- rutile (titanium(IV) oxide), Cu replacing Ti (CuTi), charge +2, spin 5/2, about C1 symmetry, nucleus: Ti with 6 O at 1.82 to 2.13 Å, 3.19 Å from the atom with the most spin: PBEsol on HSE06 geometries (remark: hardly checked against measurements for such a metal; a lower, rearranged state exists; not a gapped ground state in this method) isotropic hyperfine parameter a for ⁴⁷Ti 1.20 MHz, axial component of the ⁴⁷Ti hyperfine tensor, (A∥ − a_iso)/2 -0.04 MHz